HSE06 gives a Li–vacancy defect pair (Li_Al–V_N) in AlN (charge -2, spin 1/2, about Cs symmetry, nucleus: N with 4 Al at 1.88 to 1.92 Å, 1.92 Å from the atom with the most spin, mean of 2 alike) a principal ¹⁴N hyperfine value (smallest in size) of 14.8 MHz, a principal ¹⁴N hyperfine value (middle in size) of 15.0 MHz, a principal ¹⁴N hyperfine value (largest in size) of 18.7 MHz and a core-polarization part of the isotropic ¹⁴N hyperfine coupling of -0.83 MHz.